DFT results

amorphous InGaZnO4, O atom (neighbours Ga at 1.85 Å (which has 4 O), In at 2.08 Å (3 O), In at 2.26 Å (6 O); 3.91 Å from the defect) at an O vacancy holding one H (charge -1; as H on metal; the missing O was bonded to 1 In and 3 Zn; nearest metals Zn at 1.7 Å, Zn at 1.9 Å, Zn at 2.6 Å, In at 3.1 Å and Ga at 3.3 Å) by r²SCAN (remark: not checked against measurements; a learned potential made the glass; metals trap two of the electrons, and in HSE06 such forms are almost never as stable as charge +1; without the cell's charged background, about 0.2 eV higher per unit of positive charge; with the core hole its sign may differ) -> O 1s binding energy shift without final-state effects, relative to the O average in the defect-free film -0.68 eV, O 1s BE shift (initial state only, same atom, defective minus pristine) -0.79 eV